Calculated properties

formula; space group; system; theory; remark; result
Li21Al2Ga12; P-1; close pair; PBEsol; -; "electronic DOS in a window of about ±0.4 eV centered on the Fermi energy 0.181 states/eV per atom; defect–defect interaction energy (negative if attractive) 0.013 eV"
PtPdTe4; P2/m; neutral V_Te (next to 2 Pd and 1 Pt), 24-atom cell; PBE; -; electronic DOS in a window of about ±0.4 eV centered on the Fermi energy 0.451 states/eV per atom
Zr2S3Te; P3m1; P substituting for S (site 1 of 3), under +3% of biaxial strain in the (0001) plane (on the ordered crystal's own axes), 16.7% P; PBE+D3(BJ); -; electronic DOS in a window of about ±0.4 eV centered on the Fermi energy 0.524 states/eV per atom
Co4Ni2PtCu5; Pmm2; -; PBE; -; "electronic DOS in a window of about ±0.4 eV centered on the Fermi energy 0.999 states/eV per atom; degree of spin polarisation around E_F -58.88 %; largest local magnetic moment (spin contribution) 1.780 μ_B; mixing energy relative to Co4Ni3Cu5 and Co4Pt3Cu5 in the Pmm2 structure -2.755 meV/atom"
WTiIr2O8; Immm; -; PBEsol+U; -; electronic DOS in a window of about ±0.4 eV centered on the Fermi energy 0.318 states/eV per atom
WGe2; I4/mmm; Ta_W, 20% Ta; WC; -; electronic DOS in a window of about ±0.4 eV centered on the Fermi energy 0.329 states/eV per atom
V5B2Si; I4/mcm; Cl_B, 25% Cl; r2SCAN; -; electronic DOS in a window of about ±0.4 eV centered on the Fermi energy 0.474 states/eV per atom
ordered Zr0.5Ti0.5H; Pmmm; Hf_Ti, 1 in 8; PBEsol; -; electronic DOS in a window of about ±0.4 eV centered on the Fermi energy 0.598 states/eV per atom
NbMoS4; R3m; neutral S_i, 24-atom cell; PBE+D3(BJ); -; electronic DOS in a window of about ±0.4 eV centered on the Fermi energy 0.207 states/eV per atom
ordered Ta0.5Nb0.5N; P-6m2; O_N, 1 in 24; r2SCAN; -; electronic DOS in a window of about ±0.4 eV centered on the Fermi energy 0.133 states/eV per atom
TaNbS2Se2; P3m1; -; LDA; doubtful; electronic DOS in a window of about ±0.4 eV centered on the Fermi energy 0.659 states/eV per atom
NbMoSe4; P-6m2; In_Mo, 1 in 4; r²SCAN+D3(BJ); -; electronic DOS in a window of about ±0.4 eV centered on the Fermi energy 0.646 states/eV per atom
NbWTi2O8; Cmmm; -; PBE; -; electronic DOS in a window of about ±0.4 eV centered on the Fermi energy 0.497 states/eV per atom
Ba2FeTaO6; P4/mmm; N_O (next to 1 Ta), 16.7% N; PBEsol; doubtful: the average over energy may be far from the value at the Fermi level itself, and can even change the other way; "electronic DOS in a window of about ±0.4 eV centered on the Fermi energy 0.183 states/eV per atom; degree of spin polarisation around E_F 15.12 %"
ZrNbCN; R3m; neutral Zr_Nb, 28-atom cell; r2SCAN; -; electronic DOS in a window of about ±0.4 eV centered on the Fermi energy 0.296 states/eV per atom
VNb2CN2; P-6m2; -; SCAN; -; electronic DOS in a window of about ±0.4 eV centered on the Fermi energy 0.416 states/eV per atom
Au2InSnSb2; R3m; neutral Au_Sn, 24-atom cell; PBE; -; electronic DOS in a window of about ±0.4 eV centered on the Fermi energy 0.407 states/eV per atom
ordered Sn0.125Si0.375Ge0.5; P3m1; neutral Si_i, 32-atom cell; r²SCAN+rVV10; -; electronic DOS in a window of about ±0.4 eV centered on the Fermi energy 0.102 states/eV per atom
LiRhAl2; Fm-3m; Cd_Al, 1 in 16; r2SCAN; -; electronic DOS in a window of about ±0.4 eV centered on the Fermi energy 0.357 states/eV per atom
Ti3C2Si MAX phase; -; -; PBEsol; -; electronic DOS in a window of about ±0.4 eV centered on the Fermi energy 0.304 states/eV per atom
PtMo3Se8; Pmm2; -; LDA; -; electronic DOS in a window of about ±0.4 eV centered on the Fermi energy 0.366 states/eV per atom
Mg2Al5; I4/mmm; Ag_Mg, 1 in 10; PBEsol; -; electronic DOS in a window of about ±0.4 eV centered on the Fermi energy 0.370 states/eV per atom
ZrMoS3Te; P3m1; neutral Zr_Mo, 24-atom cell; LDA; doubtful: the average over energy may be far from the value at the Fermi level itself, and can even change the other way; electronic DOS in a window of about ±0.4 eV centered on the Fermi energy 0.638 states/eV per atom
TaPO; P2_1/c; -; PBE; -; "electronic DOS in a window of about ±0.4 eV centered on the Fermi energy 0.351 states/eV per atom; arithmetic mean of the Voigt and Reuss shear moduli 36.40 GPa; VRH-averaged elastic modulus E 101.0 GPa; Poisson's ratio (Hill) 0.388; longitudinal sound velocity v_l (polycrystalline) 4.777 km/s; shear sound speed (polycrystalline) 2.047 km/s"